First-principles data

Q: What does HSE06@PBE give for InGaO3 (Cm, monoclinic) (-3% uniaxial strain parallel to [010])?
A: The calculated electronic band gap is 2.79 eV.
As measured, unstrained InGaO3 (β-Ga2O3 type, C2/m) has a band gap of 3.3 eV (approximate).